Simulation summary

## scheelite-type LuVO4 [I41/a], Sm on Lu's site, in the growth that favours it most
r2SCAN with HSE06 band edges results
remark: further charges may be stable
defect formation energy at the valence band maximum (q = 0): 0.34 eV

## La3CuSiS7 [P63], Al_{Si} defect, in the growth environment that most promotes this defect
r2SCAN with HSE06 band edges results
remark: further charges may be stable
defect formation energy at the valence band maximum (q = +1): 0.69 eV
defect formation energy at the valence band maximum (q = 0): 0.34 eV
defect formation energy at the valence band maximum (q = -1): 0.79 eV

## HgCdTe2 [P-4m2], Li on Hg's site, in the growth that favours it most
r2SCAN+rVV10 with HSE06 band edges results
defect formation energy at the valence band maximum (q = +1): 0.97 eV
defect formation energy at the valence band maximum (q = 0): 0.64 eV
defect formation energy at the valence band maximum (q = -1): 0.66 eV

## Ba2CaUO6 [C2/m], Li_{Ca} defect, in the growth environment that most promotes this defect
r2SCAN with HSE06 band edges results
defect formation energy at the valence band maximum (q = -1): 2.39 eV

## KTaS5 [P21/c], Se_{S} defect, Wyckoff 4e, fractional coordinates (0.45, 0.08, 0.05), defect formation energy minimized over allowed chemical potentials
r2SCAN with HSE06 band edges results
remark: further charges may be stable
defect formation energy at the valence band maximum (q = +1): 0.01 eV
defect formation energy at the valence band maximum (q = 0): 0.13 eV

## ordered In0.75Ga0.25N [Cm], V_{In} defect, Wyckoff position 2a at (0, 0, 0), chemical potentials set by the host's decomposition phases
r2SCAN with HSE06 band edges results
remark: further charges may be stable
defect formation energy at the valence band maximum (q = +3): 2.50 eV
defect formation energy at the valence band maximum (q = +2): 3.20 eV
defect formation energy at the valence band maximum (q = +1): 4.09 eV
defect formation energy at the valence band maximum (q = 0): 5.10 eV

## sillimanite (Al2SiO5) [Pnma], interstitial Si, in the growth that favours it most
r2SCAN with HSE06 band edges results
defect formation energy at the valence band maximum (q = +4): -8.39 eV
defect formation energy at the valence band maximum (q = +3): -5.82 eV
defect formation energy at the valence band maximum (q = +1): 1.96 eV
defect formation energy at the valence band maximum (q = 0): 6.55 eV
defect formation energy at the valence band maximum (q = -1): 12.94 eV
defect formation energy at the valence band maximum (q = -2): 19.30 eV

## Ge(SeO3)2 [P21/c], V_{O} defect, Wyckoff 4e, fractional coordinates (0.28, 0.16, 0.98), defect formation energy minimized over allowed chemical potentials
r2SCAN with HSE06 band edges results
defect formation energy at the valence band maximum (q = +2): -2.29 eV
defect formation energy at the valence band maximum (q = +1): -0.56 eV
defect formation energy at the valence band maximum (q = 0): 1.96 eV
defect formation energy at the valence band maximum (q = -1): 6.56 eV
defect formation energy at the valence band maximum (q = -2): 11.24 eV

## TbHo3S6 [P21/m], S_{i} defect, in the growth environment that most promotes this defect
r2SCAN with HSE06 band edges results
remark: further charges may be stable
defect formation energy at the valence band maximum (q = 0): 1.28 eV
defect formation energy at the valence band maximum (q = -1): 3.61 eV
defect formation energy at the valence band maximum (q = -2): 5.41 eV

## KScO2 [R-3m], Sc vacancy, in the growth that favours it most
r2SCAN with HSE06 band edges results
defect formation energy at the valence band maximum (q = +2): 3.61 eV
defect formation energy at the valence band maximum (q = +1): 4.27 eV
defect formation energy at the valence band maximum (q = -2): 7.52 eV
defect formation energy at the valence band maximum (q = -3): 9.63 eV

## wurtzite-stannite Cu2CdGeS4 [Pmn21], Mg_{Cu} defect, in the growth environment that most promotes this defect
r2SCAN with HSE06 band edges results
defect formation energy at the valence band maximum (q = +1): -0.20 eV
defect formation energy at the valence band maximum (q = 0): 1.45 eV

## Au2O(SeO3)2 [Pba2], S_{O} defect, Wyckoff position 2a at (0, 0, 0.69), chemical potentials set by the host's decomposition phases
r2SCAN+rVV10 with HSE06 band edges results
remark: further charges may be stable
defect formation energy at the valence band maximum (q = +2): 3.67 eV
defect formation energy at the valence band maximum (q = 0): 4.80 eV